Si diffusion in bulk fcc Al was studied in PBEsol (remark: the same calculation in r2SCAN missed its lab check), where its energy penalty for substitutional occupancy by Si relative to its most stable state there equals 0.00 eV and its excess energy of the Si_Al–V_Al defect complex over the most favorable Si state there equals 0.71 eV.